Simulation summary

According to HSE06 (partly with r²SCAN force constants) + T-matrix and Boltzmann transport, substitutional manganese on the carbon site in 3C-silicon carbide (1 × 10²⁰ defects per cm³ in the +2 charge state, 3 unpaired spins each, manganese displaced to an interstitial-like position next to its vacated site, excluding scattering by free carriers) (remark: the same calculation in r2SCAN missed its lab check on dopants that give free carriers; the defect's scattering is probably a little low; leaves out scattering by the defect's spin or reorientation; from a small supercell, whose images affect the defect strongly) has an average phonon-defect relaxation rate 1/τ at 2 THz, force-constant change only of 0.52 ns⁻¹, an average phonon-defect relaxation rate 1/τ at 3 THz, force-constant change only of 3.8 ns⁻¹, an average phonon-defect relaxation rate 1/τ at 4 THz, force-constant change only of 26 ns⁻¹, an average phonon-defect relaxation rate 1/τ at 6 THz, force-constant change only of 120 ns⁻¹, an average phonon-defect relaxation rate 1/τ at 8 THz, force-constant change only of 200 ns⁻¹ and an average phonon-defect relaxation rate 1/τ at 12 THz, force-constant change only of 150 ns⁻¹.